Within SCAN+rVV10, As2 Ga2 P2 Si1 Zn1 in #42 is found to have an energy of mixing from ZnGa2SiAs4 and ZnGa2SiP4 in the I-42m structure of 8.533 meV/atom.